Computed values

diffusion of the Si vacancy along the coincidence interface of tetragonal WSi2(110) with Ti-terminated TiN(111) (near-coincidence 4:9 cell, rotated through 0.2°, TiN layer under 1.2% and 0.4% in-plane strain) was studied in RPBE (remark: the same calculation in r2SCAN missed its lab check; an idealized interface), where its migration barrier in the easiest direction minus the bulk's, plus the segregation energy equals 0.46 eV.